Computed values

non-crystalline Al2O3 with 7.2 surface OH groups per square nanometer, reaction O-[C3H7Cl2Si]* + MoCl5 → O-MoCl4* + [C3H7Cl2Si]Cl at a full inhibitor layer of trichloro(propyl)silane (bound by Si(nPr)Cl3 + H* → SiC3H7Cl2* + HCl; 2.7 per nm²), less one molecule per cell,, 1.11 nm² surface unit cell / r²SCAN+rVV10 (remark: an unconfirmed saddle; one patch of a glass that a learned potential made; the slab has a lower form) / reacting Si-Cl distance at the transition state 2.12 Å / reacting Mo-O distance at the transition state 1.89 Å / reacting Si-O distance at the transition state 2.15 Å / reacting Mo-Cl distance at the transition state 2.60 Å
methylated amorphous SiO2 (a model of SiOCH), with 2.8 Si-CH3 and 1.4 OH per nm², reaction O-[C3H9Si]* + MoCl5 → O-MoCl4* + [C3H9Si]Cl at a full inhibitor layer of (dimethylamino)trimethylsilane (bound by SiMe3(NMe2) + H* → SiC3H9* + C2H7N; 0.7 per nm²), 1.45 nm² cell / r²SCAN+rVV10 (remark: one patch of a glass that a learned potential made; the slab may have a lower form) / reacting Si-Cl distance at the transition state 2.48 Å / reacting Mo-O distance at the transition state 2.16 Å / reacting Si-O distance at the transition state 2.37 Å / reacting Mo-Cl distance at the transition state 2.38 Å
amorphous Si3N4 with 4.3 NH2 and 4.3 NH per nm², reaction N-[C3H7Cl2Si]* + HfCl4 → N-HfCl3* + [C3H7Cl2Si]Cl at a full inhibitor layer of trichloro(propyl)silane (bound by Si(nPr)Cl3 + H* → SiC3H7Cl2* + HCl; 2.6 per nm²), less one molecule per cell,, 1.16 nm² cell / r²SCAN+rVV10 (remark: an unconfirmed saddle; one patch of a glass that a learned potential made; the slab has a lower form) / reacting Si-Cl distance at the transition state 2.15 Å / reacting Hf-N distance at the transition state 2.22 Å / reacting Si-N distance at the transition state 2.17 Å / reacting Hf-Cl distance at the transition state 3.37 Å
amorphous TiO2 with 4.1 OH per nm², reaction O-[C4H12NSi]* + HfCl4 → O-HfCl3* + [C4H12NSi]Cl* at a full inhibitor layer of bis(dimethylamino)dimethylsilane (bound by SiMe2(NMe2)2 + H* → SiC4H12N* + C2H7N; 2.0 per nm²), 1.46 nm² cell / r²SCAN+rVV10 (remark: one patch of a glass that a learned potential made) / reacting Si-Cl distance at the transition state 2.33 Å / reacting Hf-O distance at the transition state 2.06 Å / reacting Si-O distance at the transition state 2.04 Å / reacting Hf-Cl distance at the transition state 2.66 Å